Simulation summary

HfSnGe4Si2O16 (space group C2/m)
functional: PBEsol
average electron effective mass: 0.31 m_0

indium gallium nitride In5GaN6 (space group P31m, No. 157), (10-10) surface plane, 5.2 Å thick layer
functional: r²SCAN
ionisation energy: 5.13 eV

lead sulfide PbS2 (space group I4/mcm, No. 140), neutral S interstitial, 24-site supercell
functional: rSCAN
calculated largest energy gap near the Fermi level: 0.257 eV
calculated HOMO-LUMO gap: 0.257 eV

hafnium zirconium nitride Hf2Zr2N3 (space group R3m, No. 160), Nb at the Hf position (6-fold site), 1 of 8 replaced
functional: r²SCAN
near-Fermi-level density of states (DOS, window half-width ≈ 0.4 eV): 0.442 states/eV per atom

aluminum nitride AlN (space group Fm-3m, No. 225)
functional: PBE0
calculated largest energy gap near the Fermi level: 6.716 eV
calculated HOMO-LUMO gap: 6.716 eV
measured: AlN (P63mc): band gap = 6.02 eV (298 K, direct)

potassium magnesium phosphide KMgP (space group P4/nmm, No. 129), neutral Mg vacancy defect, 24-site supercell, all Δμ = 0 relative to the elemental phases
functional: LDA
remark: doubtful: it includes the strain energy of another functional's geometry
ΔEf: 3.65 eV

ZrGeSb (space group P4/nmm), (100) surface, 3.8 Å film
functional: PBEsol
work function: 4.13 eV

iridium oxide IrO2 (space group P42/mnm, No. 136), (001) surface plane, 7.9 Å thick layer
functional: LDA
near-Fermi-level density of states (DOS, window half-width ≈ 0.2 eV): 0.842 states/eV per atom

Fe-Co compound FeCo (space group Cmmm, No. 65), (010) surface plane, 12.1 Å thick layer
functional: PBE
near-Fermi-level density of states (DOS, window half-width ≈ 0.2 eV): 0.939 states/eV per atom
spin polarization near the Fermi level: -65.92 %
maximum local spin moment: 2.830 μ_B

scotlandite (PbSO3), (010) surface plane, 10.6 Å thick layer
functional: r2SCAN+rVV10
ionisation energy: 6.33 eV

Mn2CoPd (space group P4/mmm), (110) surface, 6.2 Å film
functional: PBEsol
near-Fermi-level density of states (DOS, window half-width ≈ 0.2 eV): 0.965 states/eV per atom
spin polarization near the Fermi level: 20.15 %
maximum local spin moment: 3.686 μ_B

tantalum titanium vanadium silicide Ta2TiVSi8 (space group Cm, No. 8)
functional: PBEsol
calculated bandgap energy: 0.00 eV